{"compound": "a Σ13(510) grain boundary in Cu, second form", "method": "r2SCAN", "grain boundary energy per unit area [J/m^2]": 1.065, "excess volume [Å]": 0.339, "area-specific resistance [fΩ m²]": 0.145}
{"compound": "Mo Σ17(334) grain boundary", "method": "r2SCAN", "grain boundary energy per unit area [J/m^2]": 2.04, "excess volume [Å]": 0.212, "area-specific resistance [fΩ m²]": 0.707}
{"compound": "variant 2 of the Ru (101̄4) GB", "method": "r2SCAN (VASP, on a learned potential's structure, cutoff ev: 450, mesh ang: 32, semicore: True)", "grain boundary energy per unit area [J/m^2]": 1.922}